First-principles data

Crystal	Space group	Theory	Result
tetragonal Ru2Si3	P-4c2	r²SCAN	average volume of ruthenium atoms by Bader partitioning 16.9 Å³; average volume of silicon atoms by Bader partitioning 11.6 Å³
PdTeSe₂	P2/c	r²SCAN	average volume of palladium atoms by Bader partitioning 16.1 Å³; average volume of tellurium atoms by Bader partitioning 33.7 Å³; average volume of selenium atoms by Bader partitioning 23.8 Å³
Co₇P₄	P-6m2	r²SCAN	average volume of cobalt atoms by Bader partitioning 9.8 Å³; average volume of phosphorus atoms by Bader partitioning 12.7 Å³
Bi₄Sb₂S₉	C2/c	r2SCAN+rVV10	average volume of bismuth atoms by Bader partitioning 24.4 Å³; average volume of antimony atoms by Bader partitioning 22.8 Å³; average volume of sulfur atoms by Bader partitioning 30.1 Å³
Ba2NdMoO6	C2/m	r2SCAN+U	average volume of barium atoms by Bader partitioning 23.4 Å³; average volume of neodymium atoms by Bader partitioning 15.8 Å³; average volume of molybdenum atoms by Bader partitioning 9.2 Å³; average volume of oxygen atoms by Bader partitioning 14.1 Å³
Sr₂CuAu₂	Immm	r²SCAN	average volume of strontium atoms by Bader partitioning 20.4 Å³; average volume of copper atoms by Bader partitioning 21.7 Å³; average volume of gold atoms by Bader partitioning 32.2 Å³
Ca3Co2Ge4	C2/m	r²SCAN	average volume of calcium atoms by Bader partitioning 13.9 Å³; average volume of cobalt atoms by Bader partitioning 16.2 Å³; average volume of germanium atoms by Bader partitioning 25.9 Å³
NaYGeCl6	P-31c	r2SCAN+rVV10	average volume of sodium atoms by Bader partitioning 9.5 Å³; average volume of yttrium atoms by Bader partitioning 13.9 Å³; average volume of germanium atoms by Bader partitioning 16.1 Å³; average volume of chlorine atoms by Bader partitioning 32.8 Å³
TaV4B6	Cmmm	r²SCAN	average volume of tantalum atoms by Bader partitioning 10.7 Å³; average volume of vanadium atoms by Bader partitioning 9.0 Å³; average volume of boron atoms by Bader partitioning 8.8 Å³
La₂Cu₄Al₅	Fmmm	r²SCAN	average volume of lanthanum atoms by Bader partitioning 22.9 Å³; average volume of copper atoms by Bader partitioning 22.2 Å³; average volume of aluminum atoms by Bader partitioning 14.0 Å³
TaNbV₂O₆	R3	r2SCAN+U	average volume of tantalum atoms by Bader partitioning 9.3 Å³; average volume of niobium atoms by Bader partitioning 11.8 Å³; average volume of vanadium atoms by Bader partitioning 9.4 Å³; average volume of oxygen atoms by Bader partitioning 12.2 Å³
Y4Ru7Ge6	Im-3m	r²SCAN	average volume of yttrium atoms by Bader partitioning 13.6 Å³; average volume of ruthenium atoms by Bader partitioning 18.5 Å³; average volume of germanium atoms by Bader partitioning 17.6 Å³
NiCuZnGa	P4mm	r²SCAN	average volume of nickel atoms by Bader partitioning 12.2 Å³; average volume of copper atoms by Bader partitioning 12.6 Å³; average volume of zinc atoms by Bader partitioning 11.9 Å³; average volume of gallium atoms by Bader partitioning 12.4 Å³
C₁₁H₁₁FO₂	P2₁	r2SCAN+rVV10	average volume of carbon atoms by Bader partitioning 9.1 Å³; average volume of hydrogen atoms by Bader partitioning 6.1 Å³; average volume of oxygen atoms by Bader partitioning 14.5 Å³; average volume of fluorine atoms by Bader partitioning 15.7 Å³
Sc₂TiNi₄Ge₄	Immm	r²SCAN	average volume of scandium atoms by Bader partitioning 10.5 Å³; average volume of titanium atoms by Bader partitioning 11.4 Å³; average volume of nickel atoms by Bader partitioning 13.3 Å³; average volume of germanium atoms by Bader partitioning 18.6 Å³
Tl2InGaBr4	P2/m	r2SCAN+rVV10	average volume of thallium atoms by Bader partitioning 32.7 Å³; average volume of indium atoms by Bader partitioning 30.5 Å³; average volume of gallium atoms by Bader partitioning 25.3 Å³; average volume of bromine atoms by Bader partitioning 38.2 Å³
Hf₂Co₂Ag	P4/mbm	r²SCAN	average volume of hafnium atoms by Bader partitioning 14.0 Å³; average volume of cobalt atoms by Bader partitioning 16.3 Å³; average volume of silver atoms by Bader partitioning 20.5 Å³
Y₃Ru₂Ga	P4/mmm	r²SCAN	average volume of yttrium atoms by Bader partitioning 15.1 Å³; average volume of ruthenium atoms by Bader partitioning 26.1 Å³; average volume of gallium atoms by Bader partitioning 26.4 Å³
SrPt₂Ga₂	I4/mmm	r²SCAN	average volume of strontium atoms by Bader partitioning 18.0 Å³; average volume of platinum atoms by Bader partitioning 26.5 Å³; average volume of gallium atoms by Bader partitioning 14.7 Å³
La₅Co₂Ag	I4/mcm	r²SCAN	average volume of lanthanum atoms by Bader partitioning 27.3 Å³; average volume of cobalt atoms by Bader partitioning 24.3 Å³; average volume of silver atoms by Bader partitioning 34.7 Å³
Li7VN4	P42/nmc	r²SCAN	average volume of lithium atoms by Bader partitioning 3.0 Å³; average volume of vanadium atoms by Bader partitioning 8.0 Å³; average volume of nitrogen atoms by Bader partitioning 19.9 Å³
Cr2B	Fddd	r²SCAN	average volume of chromium atoms by Bader partitioning 9.7 Å³; average volume of boron atoms by Bader partitioning 8.9 Å³
Lu₂PoS₂	Immm	r2SCAN+rVV10	average volume of lutetium atoms by Bader partitioning 14.6 Å³; average volume of polonium atoms by Bader partitioning 52.2 Å³; average volume of sulfur atoms by Bader partitioning 30.7 Å³
Sr₃Ca₂Al₅Sn	P-6m2	r²SCAN	average volume of strontium atoms by Bader partitioning 20.9 Å³; average volume of calcium atoms by Bader partitioning 18.4 Å³; average volume of aluminum atoms by Bader partitioning 28.7 Å³; average volume of tin atoms by Bader partitioning 61.4 Å³
SrMgSi₂	Pnma	r²SCAN	average volume of strontium atoms by Bader partitioning 19.7 Å³; average volume of magnesium atoms by Bader partitioning 7.3 Å³; average volume of silicon atoms by Bader partitioning 32.0 Å³
Ce₂CuMnS₅	Cmc2₁	r²SCAN	average volume of cerium atoms by Bader partitioning 19.0 Å³; average volume of copper atoms by Bader partitioning 12.3 Å³; average volume of manganese atoms by Bader partitioning 11.0 Å³; average volume of sulfur atoms by Bader partitioning 23.6 Å³
Hf₂Mn₂Si₂C	C2/m	r²SCAN	average volume of hafnium atoms by Bader partitioning 13.2 Å³; average volume of manganese atoms by Bader partitioning 11.5 Å³; average volume of silicon atoms by Bader partitioning 17.4 Å³; average volume of carbon atoms by Bader partitioning 11.9 Å³
KCuZrTeSe₂	Cmcm	r2SCAN+rVV10	average volume of potassium atoms by Bader partitioning 21.4 Å³; average volume of copper atoms by Bader partitioning 14.3 Å³; average volume of zirconium atoms by Bader partitioning 14.0 Å³; average volume of tellurium atoms by Bader partitioning 37.5 Å³; average volume of selenium atoms by Bader partitioning 35.2 Å³
CuGeAs₂	I-42d	r²SCAN	average volume of copper atoms by Bader partitioning 15.5 Å³; average volume of germanium atoms by Bader partitioning 19.5 Å³; average volume of arsenic atoms by Bader partitioning 25.0 Å³
ordered Ba₀.₂₅Sr₀.₂₅Ca₀.₅	F-43m	r²SCAN	average volume of barium atoms by Bader partitioning 45.6 Å³; average volume of strontium atoms by Bader partitioning 39.0 Å³; average volume of calcium atoms by Bader partitioning 58.4 Å³
Sc₈Au₂C₃N₃	P-3m1	r²SCAN	average volume of scandium atoms by Bader partitioning 9.7 Å³; average volume of gold atoms by Bader partitioning 27.0 Å³; average volume of carbon atoms by Bader partitioning 16.8 Å³; average volume of nitrogen atoms by Bader partitioning 14.9 Å³
FeGaIrO₆	P-31c	r2SCAN+U	average volume of iron atoms by Bader partitioning 7.9 Å³; average volume of gallium atoms by Bader partitioning 6.8 Å³; average volume of iridium atoms by Bader partitioning 10.5 Å³; average volume of oxygen atoms by Bader partitioning 11.4 Å³